Calculated properties

A C atom (in C5H16NSi, which has no bond to the surface; bonded to 3 H and Si; C-Si 1.86 Å) of reacted SiMe3(NMe2) (turned into C5H16NSi (with H from the slab, with no bond to the surface)) on α-quartz SiO2(10-10) with 7.6 vicinal silanols per nm² (coverage 0.76 per nm²) was studied in r²SCAN+rVV10 (remark: other products may be lower), where its d_C-H equals 1.09 Å and its height relative to the topmost heavy atom of the surface before adsorption equals 4.7 Å. A C atom (bonded to 3 H and O; one of 3 alike) of intact adsorbed Si(nPr)(OMe)3 on Ru(0001) slab with an ordered (2×2) overlayer of O adatoms in threefold hcp positions (¼ monolayer) (coverage 0.57 × 10¹⁴ cm⁻²) was studied in r²SCAN+rVV10, where its d_C-H equals 1.09 Å, its d_C-O equals 1.46 Å and its height relative to the topmost heavy atom of the surface before adsorption equals 1.9 Å.